[HSE] HfO2 (space group Pca2_1), (Si_{Hf}–C_{O}) defect complex, charge -1, spin 1/2, on the O site with 4 Hf at a mean 2.18 Å, about C1 symmetry, nucleus: O with 1 Si at 1.69 Å and 2 Hf at 2.07 to 2.24 Å, 2.64 Å from the atom with the most spin (remark: this charge is never the stable one; the electron may be partly the host's own): principal ¹⁷O hyperfine value (smallest in size) = -7.63 MHz, principal ¹⁷O hyperfine value (middle in size) = -7.80 MHz, principal ¹⁷O hyperfine value (largest in size) = -22.3 MHz, core-polarization part of the isotropic ¹⁷O hyperfine coupling = 3.65 MHz
[HSE] θ-Al2O3 (space group C2/m), F on O's site next to Mg on Al's site, charge -1, spin 1/2, on the O site with 3 Al at a mean 1.83 Å and the Al site with 6 O at a mean 1.93 Å, about C1 symmetry, nucleus: O with 3 Al at 1.77 to 1.80 Å, 1.77 Å from the atom with the most spin (remark: this charge is never the stable one): principal ¹⁷O hyperfine value (smallest in size) = -149 MHz, principal ¹⁷O hyperfine value (middle in size) = -151 MHz, principal ¹⁷O hyperfine value (largest in size) = -185 MHz, core-polarization part of the isotropic ¹⁷O hyperfine coupling = 6.51 MHz
[HSE] monoclinic ZrO2 (space group P2_1/c), (N_{O}–Al_{Zr}) defect complex, charge +1, spin 1/2, on the O site with 3 Zr at a mean 2.09 Å, about C1 symmetry, nucleus: O with 3 Zr at 2.11 to 2.23 Å and 1 Al at 2.41 Å, 2.7 Å from the atom with the most spin (remark: this charge is never the stable one): principal ¹⁷O hyperfine value (smallest in size) = -2.76 MHz, principal ¹⁷O hyperfine value (middle in size) = -2.99 MHz, principal ¹⁷O hyperfine value (largest in size) = -14.3 MHz, core-polarization part of the isotropic ¹⁷O hyperfine coupling = 2.90 MHz